LiCrO(SO4) (space group P-1) | r²SCAN+U | calculated band gap 1.71 eV
K2NaInP2 (space group Ibam, No. 72) | HSEsol | calculated band gap 1.84 eV